{"compound": "NaAgTe", "space_group": "F-43m", "method": "r2SCAN", "volumetric mass density [g cm⁻³]": 5.277, "mean nearest-neighbour (NN) spacing [angstrom]": 2.978, "lattice parameter a [angstrom]": 6.878, "⟨d_NN⟩ (Ag site, 4-fold coordination) [angstrom]": 2.978}
{"compound": "HfZr3Mo6Cr2", "space_group": "R3m", "method": "r2SCAN", "volumetric mass density [g cm⁻³]": 9.027, "mean nearest-neighbour (NN) spacing [angstrom]": 2.763, "lattice parameter a [angstrom]": 5.321, "c [angstrom]": 25.48, "average distance from Hf to its 16 nearest neighbors [angstrom]": 3.127, "average distance from Zr to its 16 nearest neighbors [angstrom]": 3.132}
{"compound": "Ta2CuRuNi2Ga2", "space_group": "C222", "method": "PBEsol", "volumetric mass density [g cm⁻³]": 12.00, "mean nearest-neighbour (NN) spacing [angstrom]": 2.606, "lattice parameter a [angstrom]": 5.594, "unit-cell edge length b [angstrom]": 6.906, "c [angstrom]": 5.612, "⟨d_NN⟩ (Ta site, 12-fold coordination) [angstrom]": 2.686}
{"compound": "Fe2CoNi5", "space_group": "P2/m", "method": "r2SCAN", "volumetric mass density [g cm⁻³]": 8.863, "mean nearest-neighbour (NN) spacing [angstrom]": 2.457, "lattice parameter a [angstrom]": 4.985, "unit-cell edge length b [angstrom]": 3.485, "c [angstrom]": 5.562, "lattice angle β of the conventional cell [°]": 115.9}
{"compound": "Li3Co4Ni2Ge3", "space_group": "Imm2", "method": "r2SCAN", "volumetric mass density [g cm⁻³]": 7.632, "mean nearest-neighbour (NN) spacing [angstrom]": 2.391, "lattice parameter a [angstrom]": 3.927, "unit-cell edge length b [angstrom]": 11.78, "c [angstrom]": 5.568, "average distance from Co to its 8 nearest neighbors [angstrom]": 2.403}
{"compound": "RhBiS", "space_group": "P2_13", "method": "HSE06", "volumetric mass density [g cm⁻³]": 9.871, "mean nearest-neighbour (NN) spacing [angstrom]": 2.504, "lattice parameter a [angstrom]": 6.140, "average distance from S to its 4 nearest neighbors [angstrom]": 2.490, "experimental value": "density = 9.88 g/cm³ (pyrite-type derivative, 298 K, X-ray density), a = 6.138 Å (pyrite-type derivative, 298 K)"}
{"compound": "MoFeIr2", "space_group": "I-4m2", "method": "r2SCAN", "volumetric mass density [g cm⁻³]": 16.47, "mean nearest-neighbour (NN) spacing [angstrom]": 2.673, "lattice parameter a [angstrom]": 3.784, "c [angstrom]": 7.551, "⟨d_NN⟩ (Mo site, 12-fold coordination) [angstrom]": 2.674}
{"compound": "NiSc2S4", "space_group": "C2/m", "method": "rVV10", "remark": "not the ground state", "volumetric mass density [g cm⁻³]": 3.361, "mean nearest-neighbour (NN) spacing [angstrom]": 2.484, "lattice parameter a [angstrom]": 6.382, "unit-cell edge length b [angstrom]": 3.687, "c [angstrom]": 11.82, "lattice angle β of the conventional cell [°]": 100.4}
{"compound": "ordered LaZn0.5Cd1.5", "space_group": "P-6m2", "method": "r2SCAN", "volumetric mass density [g cm⁻³]": 7.297, "mean nearest-neighbour (NN) spacing [angstrom]": 3.042, "lattice parameter a [angstrom]": 4.988, "c [angstrom]": 7.186, "average distance from Cd to its 3 nearest neighbors [angstrom]": 2.880, "average distance from Zn to its 3 nearest neighbors [angstrom]": 2.880}
{"compound": "Mn2BiS", "space_group": "R-3m", "method": "r2SCAN", "volumetric mass density [g cm⁻³]": 7.004, "mean nearest-neighbour (NN) spacing [angstrom]": 2.685, "lattice parameter a [angstrom]": 3.776, "c [angstrom]": 20.22, "⟨d_NN⟩ (Mn site, 3-fold coordination) [angstrom]": 2.607}
{"compound": "BaMgPd2", "space_group": "R-3m", "method": "r2SCAN", "volumetric mass density [g cm⁻³]": 6.175, "mean nearest-neighbour (NN) spacing [angstrom]": 2.830, "lattice parameter a [angstrom]": 4.591, "c [angstrom]": 16.55, "⟨d_NN⟩ (Pd site, 10-fold coordination) [angstrom]": 3.026}
{"compound": "Ti4S5O", "space_group": "C2", "method": "PBEsol", "volumetric mass density [g cm⁻³]": 3.878, "mean nearest-neighbour (NN) spacing [angstrom]": 2.226, "lattice parameter a [angstrom]": 5.726, "unit-cell edge length b [angstrom]": 10.18, "c [angstrom]": 5.717, "lattice angle β of the conventional cell [°]": 109.0}
{"compound": "KLiNb2O6", "space_group": "R3m", "method": "r2SCAN", "volumetric mass density [g cm⁻³]": 4.270, "mean nearest-neighbour (NN) spacing [angstrom]": 1.978, "lattice parameter a [angstrom]": 5.604, "c [angstrom]": 14.06, "⟨d_NN⟩ (Li site, 3-fold coordination) [angstrom]": 2.035}
{"compound": "CaAg2SiSeS3", "space_group": "P1", "method": "HSE06", "volumetric mass density [g cm⁻³]": 4.179, "mean nearest-neighbour (NN) spacing [angstrom]": 2.323, "lattice parameter a [angstrom]": 6.142, "unit-cell edge length b [angstrom]": 6.129, "c [angstrom]": 6.153, "average distance from Se to the nearest atom [angstrom]": 2.299}
{"compound": "ZrTiSi", "space_group": "Fmmm", "method": "r2SCAN", "volumetric mass density [g cm⁻³]": 5.329, "mean nearest-neighbour (NN) spacing [angstrom]": 2.666, "lattice parameter a [angstrom]": 5.131, "unit-cell edge length b [angstrom]": 8.811, "c [angstrom]": 9.219, "⟨d_NN⟩ (Zr site, 15-fold coordination) [angstrom]": 3.102}
{"compound": "KCsS", "space_group": "P6_3/mmc", "method": "HSE06", "volumetric mass density [g cm⁻³]": 3.202, "mean nearest-neighbour (NN) spacing [angstrom]": 3.448, "lattice parameter a [angstrom]": 5.693, "c [angstrom]": 7.540, "⟨d_NN⟩ (Cs site, 3-fold coordination) [angstrom]": 3.287}
{"compound": "Cu3S2Se", "space_group": "R3m", "method": "r2SCAN", "volumetric mass density [g cm⁻³]": 5.088, "mean nearest-neighbour (NN) spacing [angstrom]": 2.247, "lattice parameter a [angstrom]": 3.657, "c [angstrom]": 28.21, "⟨d_NN⟩ (Cu site, 4-fold coordination) [angstrom]": 2.281}
{"compound": "Rb2NaInI4", "space_group": "P2/m", "method": "r2SCAN", "volumetric mass density [g cm⁻³]": 3.813, "mean nearest-neighbour (NN) spacing [angstrom]": 3.451, "lattice parameter a [angstrom]": 8.665, "unit-cell edge length b [angstrom]": 4.986, "c [angstrom]": 8.712, "lattice angle β of the conventional cell [°]": 109.2}
{"compound": "purple plague (AuAl2)", "space_group": "Fm-3m", "system": "+1.2% biaxial strain in the (001) plane", "method": "r2SCAN", "volumetric mass density [g cm⁻³]": 7.606, "mean nearest-neighbour (NN) spacing [angstrom]": 2.611, "shortest center-to-vertex distance in the Al coordination polyhedron [angstrom]": 2.611, "d_max from Al to its first coordination shell [angstrom]": 2.611, "ε_zz (z normal to the (001) plane) [%]": -1.450, "experimental value": "unstrained AuAl2 (C1, Fm-3m): density = 7.5 g/cm³"}
{"compound": "In4AlAsBi4", "space_group": "R3m", "method": "r2SCAN", "volumetric mass density [g cm⁻³]": 6.596, "mean nearest-neighbour (NN) spacing [angstrom]": 2.791, "lattice parameter a [angstrom]": 4.634, "c [angstrom]": 56.74, "⟨d_NN⟩ (Bi site, 4-fold coordination) [angstrom]": 2.865}
{"compound": "KAgF2", "space_group": "R-3m", "method": "r2SCAN", "volumetric mass density [g cm⁻³]": 3.647, "mean nearest-neighbour (NN) spacing [angstrom]": 2.176, "lattice parameter a [angstrom]": 3.745, "c [angstrom]": 20.80, "⟨d_NN⟩ (Ag site, 2-fold coordination) [angstrom]": 2.037}
{"compound": "K2Sn2Se5O", "space_group": "P1", "method": "r2SCAN", "volumetric mass density [g cm⁻³]": 3.945, "mean nearest-neighbour (NN) spacing [angstrom]": 2.469, "lattice parameter a [angstrom]": 7.054, "unit-cell edge length b [angstrom]": 7.426, "c [angstrom]": 7.494, "⟨d_NN⟩ (O site, 2-fold coordination) [angstrom]": 1.955}
{"compound": "Hf2TaSn", "space_group": "Cmcm", "method": "r2SCAN", "volumetric mass density [g cm⁻³]": 13.35, "mean nearest-neighbour (NN) spacing [angstrom]": 2.916, "lattice parameter a [angstrom]": 6.542, "unit-cell edge length b [angstrom]": 10.09, "c [angstrom]": 4.952, "⟨d_NN⟩ (Hf site, 12-fold coordination) [angstrom]": 3.088}
{"compound": "HfPdIn2", "space_group": "P4/mmm", "method": "r2SCAN", "volumetric mass density [g cm⁻³]": 11.03, "mean nearest-neighbour (NN) spacing [angstrom]": 2.890, "lattice parameter a [angstrom]": 3.178, "c [angstrom]": 7.672, "⟨d_NN⟩ (Hf site, 12-fold coordination) [angstrom]": 3.123}